Calculated properties

DFT-HSE06 run on In2Pd9Sb [P4/mmm, tetragonal], point defect Zn_In, 1 in 8 finished: substitution energy = 0.86 eV
DFT-r2SCAN run on CoPt2 [I4/mmm], Pd substituting for Pt, 1 in 18 finished: density of states within about 0.4 eV of the Fermi level = 0.757 states/eV per atom, spin polarisation near the Fermi level = -48.40 %, net spin moment of the cell = 24.95 μB, largest spin moment on one atom = 2.249 μB
DFT-r2SCAN run on Zr2HfN3 [P-6m2, hexagonal], neutral point defect N_i, 48-atom cell finished: largest shift of a host atom = 0.668 Å
HISS run on Ti6CO2 [Pnnm], (001) surface, 13.3 Å film (remark: doubtful: it includes the strain energy of another functional's geometry) finished: surface energy = 2.06 J/m2
PET-OMat-S (machine-learned potential) run on InAg2BSe4 [I-4, tetragonal], point defect Tl_In, 1 in 4 finished: substitution energy = 0.87 eV
BEEF-vdW run on ordered Ta0.5Nb0.5W [Fm-3m, cubic], neutral point defect W_Ta, 32-atom cell finished: density of states within about 0.4 eV of the Fermi level = 0.733 states/eV per atom
DFT-PBEsol run on ordered In0.625Ga0.375P0.5As0.5 [P3m1, trigonal], point defect Al_In (site 3 of 5), 1 in 15 (remark: doubtful) finished: substitution energy = -0.66 eV
DFT-r2SCAN run on Bi2As2Se3O4 [Amm2, orthorhombic] finished: calculated band gap = 0.27 eV
DFT-r2SCAN run on (110) L21 AlNi2Hf surface, 10.6 Å film finished: density of states within about 0.2 eV of the Fermi level = 0.575 states/eV per atom
DFT-PBEsol run on ordered Sn0.0625Ge0.75Si0.1875 [Pm, monoclinic], point defect P_Ge (site 9 of 12), 1 in 24 finished: substitution energy = 0.33 eV
r²SCAN+rVV10 run on CrMoC2 [P-3m1, trigonal], vanadium on the Cr site (site 1 of 2), 1 in 8 finished: substitution energy = -0.89 eV
PBEsol+DMFT run on (100) Pd4PtMg surface [Cmmm, orthorhombic], 3.9 Å film finished: largest lasting moment of a d shell in the paramagnet = 0.059 μB, largest instantaneous moment of a d shell = 0.670 μB, mass enhancement of the quasiparticles = 1.069
DFT-r2SCAN run on ZnCaO2 [Pnma, orthorhombic] finished: lattice constant a = 5.577 Å, lattice constant b = 3.184 Å, lattice constant c = 10.71 Å
PET-OMat-S (machine-learned potential) run on MgYPt4Al2 [R-3m] finished: bulk modulus = 124 GPa
DFT-HSE06 run on In5GaP2Sb4 [Cm], neutral In vacancy (site 1 of 5), 24-atom cell, from the pure elements (remark: doubtful: it includes the strain energy of another functional's geometry) finished: formation energy = 2.93 eV
DFT-r2SCAN run on SnCo2Y2 [P2/m, monoclinic] finished: volume = 20.8 Å³/atom
r²SCAN+rVV10 run on WTaSe3Te [Imm2, orthorhombic], neutral point defect V_Se (site 2 of 3), 24-atom cell, from the pure elements finished: formation energy = 3.62 eV
HISS run on (110) Rb2TeO2F4 surface [C2/m, monoclinic], 15.6 Å film (remark: doubtful: it includes the strain energy of another functional's geometry) finished: surface energy = 0.16 J/m2
MACE-MPA-0 (machine-learned potential) run on RuPdP [F-43m] finished: formation energy = -0.44 eV/atom
DFT-r2SCAN run on NaCl-type SrO, point defect Ta_Sr, 1 in 16 (remark: doubtful: the moment doesn't fit the electron count, so bands are partly filled on this k-mesh) finished: net spin moment of the cell = 0.533 μB, largest spin moment on one atom = 0.340 μB
HSE12s run on AlIn2P3 [Cmc2_1, orthorhombic] finished: calculated band gap = 2.10 eV
DFT-r2SCAN run on (010) Ga2Ta4N surface [Pbam, orthorhombic], 14.7 Å film finished: work function = 4.38 eV
r²SCAN+D3(BJ) run on Sc5RuPd4 [P4/mmm], neutral Sc-on-Ru antisite, 40-atom cell finished: density of states within about 0.4 eV of the Fermi level = 0.626 states/eV per atom
PET-OMAD-S (machine-learned potential) run on GaAlCu2Y [Fmm2, orthorhombic] finished: volume = 16.8 Å³/atom